Computed values

Calculations on Al-site C (C_Al) in AlN (charge -2, spin 1/2, about Cs symmetry, nucleus: Al with 4 N at 1.88 to 1.95 Å, 3.15 Å from the atom with the most spin, mean of 2 alike) with DD-PBE0 on HSE06 geometries (remark: this charge is never the stable one) yield an aluminum-27 nuclear quadrupole coupling eQV_zz/h of -3.67 MHz and a net unpaired spin inside the atomic Voronoi polyhedron of 0.013 electrons.
With DD-PBE0 on HSE06 geometries, we obtain for the complex formed by an O monovacancy and Al-site Mg (V_O–Mg_Al) in α-Al2O3 (charge 0, spin 1/2, about C1 symmetry, nucleus: Al with 5 O at 1.84 to 1.96 Å, with the most spin) an aluminum-27 nuclear quadrupole coupling eQV_zz/h of 5.85 MHz and a net unpaired spin inside the atomic Voronoi polyhedron of 0.255 electrons.